Calculated properties

PET-OMat-S (machine-learned potential) gives Be2Hg2Se3Te (Cm) (remark: without LO-TO splitting) a highest phonon wavenumber at q = 0 (without LO–TO splitting) of 542 cm⁻¹.
LDA predicts that Sn3P4 (P-43m) has a me* of 0.28 m0.